Calculated properties

[r2SCAN ΔSCF on r2SCAN+rVV10 geometries] bare Ta(110), surface Ta atom (bonded to 10 Ta, and to Cl and Ti of the adsorbate; 0.1 Å above the adsorbate-free surface's top heavy atom; one of 2 alike) beside the adsorbed product of the step TiCl3* → TiCl2* + Cl* (earlier: TiCl4 dissociates at its bond to Cl), coverage 0.81 per nm² (remark: its lab check passed, but had no case like this; may be in another magnetic state; the product may have lower forms): core-level Ta 4f7/2 binding energy (from the Fermi level, calibrated to one measured line) = 22.10 eV, core-level Ta 4f7/2 binding-energy shift (relative to the substrate's own line) = 0.53 eV, initial-state part of the Ta 4f7/2 shift (relative to the substrate's own line) = 0.60 eV, final-state (screening) part of the Ta 4f7/2 shift (relative to the substrate's own line) = -0.07 eV
[r2SCAN ΔSCF on r2SCAN+rVV10 geometries] distorted cubic TaN(100) without adsorbates, surface Ta atom (bonded to 5 N, and to N of the adsorbate; 0.5 Å below the adsorbate-free surface's top heavy atom; one of 3 alike) beside intact adsorbed Hf(NMe2)4, adsorption density 0.65 nm⁻² (remark: its lab check passed, but had no case like this; the thin slab distorts; the surface is metastable, as it has a lower form; the slab is probably too thin, so it may be 0.4 eV off; its calibration, in a metal, may not carry over): core-level Ta 4f7/2 binding energy (from the Fermi level, calibrated to one measured line) = 23.92 eV